DFT results

L10 FeAu by DFT (r2SCAN) => energy of formation 0.11 eV per atom
YAuPd$_4$ in F$\bar{4}$3m, cubic by DFT (r2SCAN) => lowest optical phonon at the zone centre (negative if imaginary) 54.71 cm⁻¹
UCoGa$_5$ in P4/mmm, tetragonal by PBEsol+SOC => density of states within about 0.2 eV of the Fermi level 0.833 states/eV per atom
W$_2$NiPt in I4/mmm, tetragonal by MACE-MPA-0 (machine-learned potential) => energy of formation -0.07 eV per atom
LaH$_2$Br in R$\bar{3}$m, rhombohedral by vdW-DF2 => volume 20.1 Å³ per atom
Ga$_2$As$_2$Se$_3$Te$_3$ in P2/m, monoclinic, at the lattice parameters of Ga$_2$Sb$_2$Se$_3$Te$_3$ by rVV10 => calculated band gap 0.00 eV
C$_2$H$_4$N$_2$Te$_2$ in P2$_1$/c, monoclinic by rVV10 => calculated band gap 0.85 eV
Sr2Ag2PSb in P-6m2 by MACE-MPA-0 (machine-learned potential) => volume 26.2 Å³ per atom
ZnAlSbSe in R3m by HLE17 => hole mass (harmonic mean over directions) 0.254 m_e
SrCaCo$_4$C$_4$ in I422, tetragonal by hybrid DFT (HSE06) (remark: doubtful: it includes the strain energy of another functional's geometry) => energy of formation 0.46 eV per atom
MoRu5 in Cmmm, at 6 GPa by hybrid DFT (HSE06) => calculated band gap 0.00 eV
PdAuSn$_6$ in R$\bar{3}$, rhombohedral by DFT (r2SCAN) => density of states within about 0.2 eV of the Fermi level 0.405 states/eV per atom
GaAl$_3$N$_4$ in C2/m, monoclinic by r²SCAN+D4 (remark: doubtful) => hole mass (harmonic mean over directions) 0.806 m_e
Cd4SnSe2Te3 in R3m, on the lattice of Pb4SnSe2Te3 by hybrid DFT (HSE06) => calculated smallest direct gap 0.581 eV
VRu$_7$ in Fm$\bar{3}$m, cubic, at the lattice parameters of VNi$_7$ by DFT-PBEsol => shear modulus (Hill average) 345.4 GPa, Young's modulus (Hill average) 910.5 GPa, elastic constant C11 1104 GPa, elastic constant C12 700.3 GPa, elastic constant C44 494.7 GPa, Poisson's ratio (Hill average) 0.318
Hf$_3$Ta$_4$TiSi$_4$ in Amm2, orthorhombic, -1% (001) biaxial strain by DFT (r2SCAN) => lattice constant a 5.067 Å, lattice constant b 8.765 Å, lattice constant c 8.932 Å, density 11.88 g/cm³, mean distance to the nearest neighbour 2.604 Å, shortest distance from Ta to its first shell of neighbours 2.623 Å